DFT results

Crystal  Symmetry  Functional  Result
ZnAl₂  No. 139  r2SCAN  average Bader charge of Zn -0.55 e; average Bader charge of Al 0.28 e
TmP₅O₁₄  No. 15  r2SCAN  average QTAIM atomic volume of Tm 11.8 Å³; average QTAIM atomic volume of P 2.9 Å³; average QTAIM atomic volume of O 16.0 Å³
Ba3Mg4Ag4  Immm  r2SCAN  formation energy per atom -0.20 eV atom⁻¹
VZn₈  No. 139  r2SCAN  density of states at the Fermi level 0.34 per eV per atom
Fr₃Am₂Cl₈  No. 2  r²SCAN+rVV10  DOS at the Fermi level (SOC included) 0.71 per eV per atom
NaCrHf₂F₁₁  No. 2  r²SCAN+U  n(Cr 3d) per atom summed over filled states 4.2; DOS-weighted average of E − E_VBM over occupied Cr 3d states -1.62 eV; n(Hf 5d) per atom summed over filled states 1.4; DOS-weighted average of E − E_VBM over occupied Hf 5d states -7.44 eV; n(F 2p) per atom summed over filled states 5.6; DOS-weighted average of E − E_VBM over occupied F 2p states -6.32 eV
MgCuP  No. 129  r2SCAN  volume per atom 15.0 Å³/atom
PuAm₂O₆  No. 164  r²SCAN+U  volume per atom 13.1 Å³/atom
Sr₂NiCuN  No. 123  r2SCAN  Ni–N nearest-neighbor distance 1.79 angstrom; Sr–N nearest-neighbor distance 2.67 angstrom; Sr–Cu nearest-neighbor distance 3.21 angstrom
NaCuC2  P4/mmm  r2SCAN  n(Cu 3d) per atom summed over filled states 9.6; DOS-weighted average of E − E_VBM over occupied Cu 3d states -1.45 eV; n(C 2p) per atom summed over filled states 3.3; DOS-weighted average of E − E_VBM over occupied C 2p states -3.12 eV
C12H14MnN4O14  P-1  r²SCAN+U+rVV10  magnetisation μ0M 0.14 T
Ba₅Os₃O₁₅Cl  No. 185  r2SCAN  calculated energy band gap 1.08 eV